Formula	Space group	Functional	Net moment [μB/atom]
SnAlNaS4	I-4	r2SCAN	0.00
MgRh4Ir4	I4/mmm	r2SCAN	0.00
C3N3Cl3	C2/c	HSE06+D3	0.00
CsGeH3	Cm	r2SCAN	0.00
GeBr	P-3m1	r2SCAN+rVV10	0.00
Y3Tc3Ga8	Immm	r2SCAN	0.00
AlInSb2	P-4m2	r2SCAN+rVV10	0.00
Be2P2O7	C2	r2SCAN+rVV10	0.00
GaLaSiO	P4/nmm	PBEsol	0.00
LiSb2Te	P4/mmm	r2SCAN+rVV10	0.00
RhBiO3	R3m	r2SCAN	0.00
PdCs2I2Cl4	I4/mmm	r2SCAN	0.00
Ti4RhPd	Cmmm	r2SCAN	0.00
Be2BaSb2	P-3m1	r2SCAN+rVV10	0.00
YSr2SbO6	Fm-3m	r2SCAN	0.00
tetragonal BaTiO3	P4mm	r2SCAN+rVV10	0.00
Zr2O	P-3m1	r2SCAN	0.00
PtMgGe	F-43m	PBEsol	0.00
NiZnO2	R-3m	r2SCAN+U	0.00
Au4Ca3P4	P-3m1	r2SCAN+rVV10	0.00
Nb4C3S	P3m1	r2SCAN	0.00
dolomite-type CaSnB2O6	-	r2SCAN	0.00
Ta5N6	P63/mcm	r2SCAN	0.00
Sn3Pt2PdZr3	P3m1	r2SCAN+rVV10	0.00
AcTaO4	I41/a	r2SCAN+rVV10	0.00
Bi5AuNa4	P4/mmm	r2SCAN+rVV10	0.00
Ca2PI	R-3m	r2SCAN+rVV10	0.00
Cu2LuSrSb2	P-3m1	r2SCAN	0.00
RbNaF2	R-3m	r2SCAN+rVV10	0.00
MnLiO2	Pmmn	r2SCAN+U	0.00
SbOI	P4/nmm	r2SCAN+rVV10	0.00
Ga2CdGe2Te2Br2	P-3m1	r2SCAN+D4	0.00